Computed values

Calculations on the reaction O-H* + Mo(PhEt)2 → O-Mo(PhEt)(PhEt·H)* (Mo(PhEt)2 = bis(ethylbenzene)molybdenum) at a full inhibitor layer of bis(dimethylamino)dimethylsilane (bound by SiMe2(NMe2)2 + H* → SiC4H12N* + C2H7N; 2.1 per nm²), less one molecule per cell, on amorphous SiO2 with 4.1 OH per nm² (1.45 nm² cell, gas at 10 Pa) with transition-state theory on HSE06-D3(BJ)//r2SCAN+rVV10 (remark: not checked against measurements; a lower path may exist; a spectator ligand has slipped on or left its metal; an unconfirmed saddle; one patch of a glass that a learned potential made; the reference layer relaxed to a lower form; the slab has a lower form; with estimated vibrations) yield a Arrhenius activation energy of the reaction from the adsorbed state (250 °C) of 2.78 eV, a log10 of the rate constant of the reaction from the adsorbed state in s⁻¹ (250 °C) of -14.0, a log10 of the reverse rate constant in s⁻¹ (250 °C) of -3.1 and a log10 of the reaction probability per collision (250 °C) of -23.6.
With RPBE//r2SCAN+rVV10, we obtain for the etch step *Hf + *OH + HF(g) → *Hf-F + H2O(g) (HF turning OH into H2O) on amorphous HfO2 with 6.7 OH per nm² (1.19 nm² cell) (remark: not checked against measurements; one patch of a glass that a learned potential made; other bonds change too) a reaction energy (from the separated reactants to the separated products) of -0.65 eV and a reaction energy (from the separated reactants to the adsorbed products, before desorption) of -0.97 eV.